| Crystal | Symmetry | System | Functional | Remark | Result |
|---|---|---|---|---|---|
| Mo5 W2 | C2/m, no. 12 | - | MACE-MPA-0 (machine-learned potential) | - | mean atomic volume 16 A^3/atom |
| Mg4Ga2O7 | P63/mmc | - | DFT-PBEsol | - | ΔH$_{f}$ -2.4 eV atom⁻¹ |
| Cd3HgTe4 | P-43m | - | DFT-PBEsol | - | Poisson's ratio from the Hill-averaged bulk and shear moduli 0.346; speed of sound (longitudinal, polycrystalline) 3.101 km/s; S-wave velocity of the polycrystalline material 1.504 km/s; Debye temperature Θ$_{D}$ from the average sound velocity 155.3 K |
| sulvanite Cu3NbS4 | P-43m | - | DFT-PBE | - | arithmetic mean of the Voigt and Reuss shear moduli 25.94 GPa; aggregate Young's modulus Y (VRH) 63.92 GPa; single-crystal elastic constant C11 93.12 GPa; single-crystal elastic constant C12 13.08 GPa; single-crystal elastic constant C44 19.27 GPa |
| Cd2 O8 S1 Se1 | Amm2, no. 38 | +1.6% (001) biaxial strain | HSE06@PBE | - | calculated direct band gap 4.001 eV |
| ordered WS$_{0.75}$Se$_{1.25}$ | P3m1, no. 156 | -2% (0001) biaxial strain | PBE+D3(BJ) | - | perpendicular strain ε$_{⊥}$ along the (0001) normal 0.741 % |
| Co2 Fe1 Si1 | Fm$\bar{3}$m, no. 225 | - | DFT-PBE | without LO-TO splitting | highest-frequency Γ mode without LO–TO splitting 313 cm-1 |
| ordered In$_{0.5}$Ga$_{0.5}$Te | - | 2D slab | DFT (LDA) | doubtful | ionisation energy 5.4 eV |
| hcp copper | P6$_{3}$/mmc, no. 194 | -1.6% (0001) biaxial strain | SevenNet-0 (machine-learned potential) | without LO-TO splitting | highest-frequency Γ mode without LO–TO splitting 235 cm-1 |
| Sc2InGaN4 | P2/m | - | DFT-HSE06 | - | calculated direct band gap 3.087 eV |
| hcp zirconium | - | - | DFT-PBEsol | - | N(E) within ~0.2 eV of E$_{F}$ 1.040 states/eV per atom; Fermi velocity averaged over the Fermi surface 3.239 10⁵ m/s |
| barium iodide | P$\bar{3}$m1, no. 164 | - | revPBE | doubtful: it includes the strain energy of another functional's geometry | ΔE relative to P$\bar{6}$2m -28.19 meV atom⁻¹ |